## tetragonal PbTiO3
DFT-HSE06 results
remark: doubtful: it includes the strain energy of another functional's geometry
relative energy vs. the Pm-3m polymorph: -32.77 meV per atom

## cubic PbHfO3, optimization started from an orthorhombic Pmmm cell
DFT-PBE results
relative energy vs. the Pm-3m polymorph: 0.00 meV per atom

## T1-phase NaNbO3 in Cmcm
DFT-r2SCAN results
relative energy vs. the Pm-3m polymorph: -24.10 meV per atom